DFT results

InGaAl3Sb5 [No. 44], (010)-oriented surface, 4.4 Å film by mBEEF => electron affinity 4.02 eV
scheelite-type gadolinium vanadate, substitutional Cl on the O site, 1 in 16 by r2SCAN meta-GGA => net spin moment of the cell 29 μB, largest spin moment on one atom 6.758 μB
BaPdSbO6 [No. 149] by DFT (PBEsol) => density of states within about 0.2 eV of the Fermi level 0.847 states/eV per atom, shear modulus (Hill average) 34.98 GPa, Young's modulus (Hill average) 93.20 GPa, elastic constant C11 177.7 GPa, elastic constant C12 96.72 GPa, elastic constant C13 56.67 GPa
BaCrO4 (barium chromate) [No. 63], (001)-oriented surface, 11.9 Å film by HSE06 hybrid DFT => surface energy 0.23 J/m²
La2Au2Al [P4/mbm] by r2SCAN meta-GGA => lattice constant a 7.996 Å, lattice constant c 4.046 Å
LaScPt2Ge2 [P-3m1], (10-10) surface, 15.1 Å film by vdW-DF-C09 (remark: doubtful: it includes the strain energy of another functional's geometry) => surface energy 1.99 J/m²
CaY2Pd [No. 123], neutral Ca vacancy, 32-atom cell, from the pure elements by N12 (remark: doubtful: it includes the strain energy of another functional's geometry) => formation energy 1.45 eV
Ba2SrMg3O6 [No. 5] by LAK => formation energy -2.88 eV per atom
Ir3Co [R-3m], (11-20) surface, 5.4 Å film by HSE06 hybrid DFT => net magnetic moment 0.91 μB per atom
Ti2GaN MAX phase, substitutional Sn on the Ti site, 1 in 16 by rev-vdW-DF2 => density of states within about 0.4 eV of the Fermi level 0.454 states/eV per atom
Sc3CoIn [No. 194] by DFT-LDA => density of states within about 0.4 eV of the Fermi level 0.899 states/eV per atom
2H beta-gallium selenide, substitutional Fe on the Se site, 1 in 16 by r²SCAN+rVV10 (remark: doubtful: it includes the strain energy of another functional's geometry) => substitution energy 4.34 eV